First-principles data

With r2SCAN+rVV10, we obtain for the reaction SiH2(NEt2)2 → SiH2(NEt2)* + NEt2* (dissociative adsorption) on TiN(100) surface, no adsorbates or surface termination groups (periodic surface cell, 1.16 nm²) (remark: crowded by its periodic images; its electronic state is in doubt) a TS bond length of the Si–N bond that is cleaved of 3.55 Å and a lower bound on the magnitude of the imaginary frequency at the transition state of 83 cm⁻¹. Calculations on the reaction Si-H* + SiH3(NiPr2) → Si-NiPr2* + SiH4 (ligand's swap with surface hydrogen) on H-saturated Si(100)-2×1 (two H per dimer, one on each Si) (slab area 1.18 nm² per cell) with r2SCAN+rVV10 yield a saddle-point distance R(Si···N) of the bond formed in the reaction of 1.92 Å, a saddle-point distance R(Si···H) of the bond formed in the reaction of 1.63 Å, a TS bond length of the scissile Si-H bond of 1.96 Å and a TS bond length of the scissile Si-N bond of 2.02 Å. Calculations on the reaction O-SiH3* + Me2NNH2 → O-SiH2(NHNMe2)* + H2 (co-reactant's ligand exchange; following O-H* + SiH3(NiPr2) → O-SiH3* + HNiPr2; the grafted Si is bonded to one O of the surface) on hydroxylated α-cristobalite SiO<sub>2</sub>(101) (single silanols, 4.9 OH/nm²) (slab area 1.63 nm² per cell) with r2SCAN+rVV10 yield a saddle-point distance R(Si···N) of the bond formed in the reaction of 1.87 Å, a saddle-point distance R(H···O) of the bond formed in the reaction of 1.74 Å, a H–H separation in the transition state (bond formed in the reaction) of 0.95 Å, a TS bond length of the scissile N-H bond of 1.05 Å, a TS bond length of the scissile O-H bond of 1.28 Å and a TS bond length of the scissile Si-H bond of 1.88 Å.